Ge2SbGaTe5 (P3m1), biaxial ε∥ = +1%, (0001) plane | rev-vdW-DF2 | cell length a 4.236 Å | c lattice constant 16.52 Å | D_calc 6.303 g/cm^3 | average nearest-neighbor distance ⟨dNN⟩ 2.937 Å | shortest Sb–neighbor distance in the first coordination shell 3.010 Å | d_max from Sb to its first coordination shell 3.199 Å
rock salt indium mononitride (Fm-3m) | DFT-PBE | cell length a 4.708 Å | D_calc 8.198 g/cm^3 | average nearest-neighbor distance ⟨dNN⟩ 2.354 Å; vs measured: InN (wurtzite, P63mc): density = 6810 kg/m³ (300 K)
TiSiP2I2 (Pm), P = 2 GPa | r2SCAN+D3(BJ) | cell length a 6.122 Å | length of lattice vector b 3.523 Å | c lattice constant 6.685 Å | D_calc 4.512 g/cm^3 | average nearest-neighbor distance ⟨dNN⟩ 2.451 Å | shortest Ti–neighbor distance in the first coordination shell 2.439 Å
TiZrSi4 (F222), -1.2% uniaxial deformation along [100] | DFT-PBE | cell length a 4.911 Å | length of lattice vector b 8.527 Å | c lattice constant 8.810 Å | D_calc 4.526 g/cm^3 | average nearest-neighbor distance ⟨dNN⟩ 2.604 Å | shortest Ti–neighbor distance in the first coordination shell 2.634 Å
SnTiSr2O6 (P4/mmm), P = 2 GPa | DFT-PBEsol | cell length a 3.974 Å | c lattice constant 7.914 Å | D_calc 5.818 g/cm^3 | average nearest-neighbor distance ⟨dNN⟩ 2.115 Å | shortest Sn–neighbor distance in the first coordination shell 1.987 Å | d_max from Sn to its first coordination shell 2.049 Å
AlIn2SbAs2 (P3m1), biaxial ε∥ = +1.6%, (0001) plane | DFT-PBEsol | cell length a 4.380 Å | c lattice constant 10.49 Å | D_calc 5.034 g/cm^3 | average nearest-neighbor distance ⟨dNN⟩ 2.597 Å | shortest As–neighbor distance in the first coordination shell 2.456 Å | d_max from As to its first coordination shell 2.664 Å
Al4Zn4Ni4Y (I4/mmm) | DFT-PBE | cell length a 8.625 Å | c lattice constant 4.974 Å
VCrO3 (R3c), biaxial ε∥ = +0.5%, (0001) plane | DFT-PBEsol | cell length a 4.842 Å | c lattice constant 13.87 Å | D_calc 5.341 g/cm^3 | average nearest-neighbor distance ⟨dNN⟩ 1.940 Å | shortest V–neighbor distance in the first coordination shell 1.937 Å | d_max from V to its first coordination shell 2.008 Å
In5P4As (R3m), biaxial ε∥ = +1.5%, (0001) plane | DFT-PBE | cell length a 4.309 Å | c lattice constant 51.58 Å | D_calc 4.642 g/cm^3 | average nearest-neighbor distance ⟨dNN⟩ 2.595 Å | shortest In–neighbor distance in the first coordination shell 2.583 Å | d_max from In to its first coordination shell 2.673 Å
In2Cd3SiO8 (Cm) | DFT-PBE | cell length a 18.16 Å | length of lattice vector b 3.352 Å | c lattice constant 6.370 Å | D_calc 6.239 g/cm^3 | average nearest-neighbor distance ⟨dNN⟩ 2.019 Å | conventional unit-cell parameter β 96.85 deg
ZnMgO2 (C2/m), +1% uniaxial deformation along [001] | DFT-PBEsol | cell length a 9.934 Å | length of lattice vector b 2.994 Å | c lattice constant 5.239 Å | D_calc 5.266 g/cm^3 | average nearest-neighbor distance ⟨dNN⟩ 2.112 Å | shortest Zn–neighbor distance in the first coordination shell 2.131 Å
Pd4ZrEuAs2 (R-3m), P = 2 GPa | DFT-PBEsol | cell length a 4.548 Å | c lattice constant 23.39 Å | D_calc 9.734 g/cm^3 | average nearest-neighbor distance ⟨dNN⟩ 2.660 Å | mean Eu-site bond distance (CN = 14) 3.116 Å
PdNi3GeSi3 (Pm) | DFT-r2SCAN | cell length a 5.299 Å | length of lattice vector b 3.378 Å | c lattice constant 5.809 Å | D_calc 7.016 g/cm^3 | average nearest-neighbor distance ⟨dNN⟩ 2.308 Å | conventional unit-cell parameter β 90.44 deg
RbLiTe2 (P63/mmc), at 1.5 GPa | DFT-PBEsol | cell length a 4.723 Å | c lattice constant 13.91 Å | D_calc 4.295 g/cm^3 | average nearest-neighbor distance ⟨dNN⟩ 2.989 Å | mean Rb-site bond distance (CN = 6) 3.450 Å
CoMnAs (Pmm2) | DFT-PBEsol | cell length a 3.521 Å | length of lattice vector b 3.541 Å | c lattice constant 5.949 Å | D_calc 8.454 g/cm^3 | average nearest-neighbor distance ⟨dNN⟩ 2.335 Å
Ga4SeS3 (P3m1), at 4 GPa | PBE+D3(BJ) | cell length a 3.559 Å | c lattice constant 14.79 Å | D_calc 4.645 g/cm^3 | average nearest-neighbor distance ⟨dNN⟩ 2.343 Å | shortest Ga–neighbor distance in the first coordination shell 2.320 Å | d_max from Ga to its first coordination shell 2.409 Å